{"compound": "ZnMn2Se4", "space_group": "Fd-3m", "method": "GGA-PBE", "DOS near EF (about ±0.4 eV) [states/eV per atom]": 0.436, "electron spin polarization in an energy window around EF [%]": 52.50, "maximum local spin moment [Bohr magnetons]": 3.998}
{"compound": "LiPdGa2", "space_group": "Pm-3m", "method": "AM05", "DOS near EF (about ±0.4 eV) [states/eV per atom]": 0.309}
{"compound": "Be3MnAu3Hg", "space_group": "R3", "method": "GGA-PBE", "DOS near EF (about ±0.4 eV) [states/eV per atom]": 0.321, "maximum local spin moment [Bohr magnetons]": 3.623}
{"compound": "Ti3C2Ge", "space_group": "P63/mmc", "system": "pressure: 4.5 GPa", "method": "GGA-PBEsol", "DOS near EF (about ±0.4 eV) [states/eV per atom]": 0.298}
{"compound": "HfCo4Al8", "space_group": "I4/mmm", "method": "LDA", "DOS near EF (about ±0.4 eV) [states/eV per atom]": 0.624}
{"compound": "Pd2Ag7Cu3Sn4", "space_group": "Pm", "system": "-1.2% axial strain in the [001] direction", "method": "GGA-PBE", "DOS near EF (about ±0.4 eV) [states/eV per atom]": 0.311}
{"compound": "Hf2NbTi5Si8", "space_group": "Pmm2", "system": "+2.4% biaxial strain in the (010) plane", "method": "r2SCAN+SOC", "DOS near EF (about ±0.4 eV) [states/eV per atom]": 0.516}
{"compound": "manganese diselenide", "space_group": "Pa-3", "system": "(001)-plane biaxial strain: +3%, cell clamped out of plane", "method": "GGA-PBEsol", "remark": "not the ground state", "DOS near EF (about ±0.4 eV) [states/eV per atom]": 0.801, "electron spin polarization in an energy window around EF [%]": -73.77, "maximum local spin moment [Bohr magnetons]": 1.186, "avg. in-plane stress (+ = tension) [GPa]": 8.578, "experiment": "unstrained MnSe2 (pyrite, Pa-3): ordered moment = 5 μB (for Mn)"}
{"compound": "Na4Mn4PAs3", "space_group": "Pmm2", "method": "GGA-PBE", "DOS near EF (about ±0.4 eV) [states/eV per atom]": 0.583, "electron spin polarization in an energy window around EF [%]": -12.81, "maximum local spin moment [Bohr magnetons]": 1.778}
{"compound": "HfTi4V2N7", "space_group": "R3m", "method": "rVV10", "DOS near EF (about ±0.4 eV) [states/eV per atom]": 0.544}
{"compound": "Pt4S3Se3Te2", "space_group": "P3m1", "method": "optB88-vdW", "DOS near EF (about ±0.4 eV) [states/eV per atom]": 0.580}
{"compound": "WFe", "space_group": "Cmmm", "system": "+2% axial strain in the [001] direction", "method": "revPBE", "DOS near EF (about ±0.4 eV) [states/eV per atom]": 0.727, "maximum local spin moment [Bohr magnetons]": 2.114}